Calculated properties

Task: estimate the DFT (PBEsol) result for TiO2 in the rutile structure with W on 1 of the Ti sites and N on 2 of the O sites in 8 formula units (lowest arrangement found, stress-free, space group Cm, the ideal rutile cell's axes a ≤ b) (remark: the same calculation in PBEsol on the r2SCAN+rVV10 structure missed its lab check).
Answer: ε_∞,aa 7.94, ion-clamped dielectric constant along b 7.94 and optical dielectric constant along the c axis 9.17

Task: estimate the DFT (LDA) result for rutile-structured TiO2 with 2 gallium substituted for titanium and 1 missing oxygen atom per 8 formula units (lowest arrangement found, (110) film clamped to the lattice of RuO2, space group P1, the ideal rutile cell's axes a ≤ b) (remark: the same calculation in PBEsol on the r2SCAN+rVV10 structure missed its lab check; for one orientation of the dopants).
Answer: ε_∞,aa 6.17, ion-clamped dielectric constant along b 6.31 and optical dielectric constant along the c axis 7.03

Task: estimate the PBEsol on r²SCAN+rVV10 geometries result for perovskite SrHfO3 with 1 Mg for Hf and 2 Nb for Hf in 8 formula units (lowest arrangement found, stress-free, space group P-1, pseudocubic axes a ≤ b ≤ c) (remark: this method missed its lab check).
Answer: ε_∞,aa 4.61, ion-clamped dielectric constant along b 4.58 and optical dielectric constant along the c axis 4.60

Q: What does DFT (LDA) give for rutile TiO2 with 1 Zn for Ti and 1 W for Ti in 8 formula units (lowest arrangement found, stress-free, space group Cm, the ideal rutile cell's axes a ≤ b) (remark: the same calculation in PBEsol on the r2SCAN+rVV10 structure missed its lab check; functionals give different space groups)?
A: The ε_∞,aa is 7.09, the ion-clamped dielectric constant along b is 7.09 and the optical dielectric constant along the c axis is 7.58.